Calculated properties

PBEsol run on In₂O₇V₂(110) surface (C2/m), 15.4 Å film finished: net spin moment = 0.1 μ_B/atom
PET-OMat-S (machine-learned potential) run on ZnIn2Se2S2 (Cmm2) finished: K_0 = 37 GPa
PET-MAD-S 1.6 (machine-learned potential) run on Al₃In₂Sb₅ (Imm2) finished: K_0 = 47 GPa
SG4 run on AsBa₂MgSb(100) surface (Cmc2₁), 7.1 Å film finished: conduction band minimum below the vacuum level = 3.0 eV